Computed values

An O atom (bonded to 4 In; 2.61 Å from the defect) at interstitial H (charge -1; as H on metal; nearest metals Zn at 1.8 Å, In at 1.9 Å, Zn at 3.0 Å, Zn at 3.1 Å and In at 3.2 Å) in In-Ga-Zn oxide (amorphous, 4:2:3 metal atomic ratio) was studied in DFT (r2SCAN) (remark: such values missed their lab check; a learned potential made the glass; usually not the lowest form at this charge), where its ¹⁷O quadrupole coupling constant (C_Q) equals 3.11 MHz and its EFG asymmetry parameter η equals 0.80.

Within DFT (r2SCAN), an O atom (bonded to 2 Ga; 3.69 Å from the defect) at an O vacancy (charge 0; the missing O was bonded to 3 In; nearest metals In at 1.8 Å, In at 2.0 Å, In at 2.0 Å, Ga at 3.2 Å and In at 3.6 Å) in a-InGaO (In:Ga = 1:1) (remark: such values missed their lab check; a learned potential made the glass) is found to have a ¹⁷O quadrupole coupling constant (C_Q) of -5.51 MHz and an EFG asymmetry parameter η of 0.69.

Within DFT (r2SCAN), an O atom (bonded to 1 In and 2 Zn; 3.13 Å from the defect) at interstitial H (charge -1; as H on metal; nearest metals Zn at 1.7 Å, Zn at 1.7 Å, Zn at 2.7 Å, In at 2.9 Å and Zn at 3.0 Å) in In-Ga-Zn oxide (amorphous, 1:1:2 metal atomic ratio) (remark: such values missed their lab check; a learned potential made the glass; usually not the lowest form at this charge) is found to have a ¹⁷O quadrupole coupling constant (C_Q) of 4.94 MHz and an EFG asymmetry parameter η of 0.61.

Within HSE06 on r2SCAN geometries, an O atom (bonded to 3 In; 3.97 Å from the defect) at interstitial H (charge -1; as a hydroxyl; nearest metals In at 2.4 Å, In at 2.7 Å, In at 2.7 Å, In at 2.7 Å and In at 2.8 Å) in a-InZnO (In:Zn = 5:1) (remark: such values missed their lab check; a learned potential made the glass; it may ionize in a larger cell; metals trap two of the electrons, and in HSE06 such forms are almost never as stable as charge +1) is found to have a ¹⁷O quadrupole coupling constant (C_Q) of 5.69 MHz.

An O atom (bonded to 2 In and 2 Zn; 3.98 Å from the defect) at interstitial H (charge -1; as H on metal; nearest metals In at 1.9 Å, In at 2.1 Å, In at 2.8 Å, In at 2.8 Å and Zn at 2.9 Å) in amorphous InGaZnO4 of low density (4.75 g/cm³) was studied in HSE06 on r2SCAN geometries (remark: such values missed their lab check; a learned potential made the glass; the structure isn't a minimum in HSE06; usually not the lowest form at this charge), where its ¹⁷O quadrupole coupling constant (C_Q) equals 2.97 MHz.

Within r2SCAN with semicore states, an O atom (bonded to 2 In and 1 Ga at 1.84 to 2.15 Å) in In-Ga-Zn oxide (amorphous, 3:1:2 metal atomic ratio) (pristine, quenched model 7) (remark: such values missed their lab check; a learned potential made the glass) is found to have a ¹⁷O quadrupole coupling constant (C_Q) of 3.58 MHz.

An O atom (bonded to 3 Ga; 2.98 Å from the defect) at an O vacancy (charge +2; the missing O was bonded to 2 Ga; nearest metals Ga at 2.4 Å, Ga at 2.7 Å, Ga at 3.0 Å, Ga at 3.3 Å and Ga at 3.5 Å) in amorphous Ga$_2$O$_3$ was studied in HSE06 on r2SCAN geometries (remark: such values missed their lab check; a learned potential made the glass), where its ¹⁷O quadrupole coupling constant (C_Q) equals 6.35 MHz.

An O atom (bonded to 1 Ga and 3 Zn; 3.03 Å from the defect) at interstitial H (charge +1; as a hydroxyl; nearest metals Zn at 2.4 Å, Ga at 2.5 Å, Zn at 2.7 Å, Zn at 2.7 Å and Zn at 2.7 Å) in amorphous In-Ga-Zn oxide (In:Ga:Zn = 1:1:4) was studied in HSE06 on r2SCAN geometries (remark: such values missed their lab check; a learned potential made the glass; includes a lasting rearrangement of the glass), where its ¹⁷O quadrupole coupling constant (C_Q) equals -2.55 MHz.